| crystal | symmetry | method | density of states within about 0.2 eV of the Fermi level [states/eV per atom] |
|---|---|---|---|
| NbW<sub>2</sub>Si<sub>6</sub> (niobium tungsten silicide) | C222, #21 | GGA-PBEsol | 0.254 |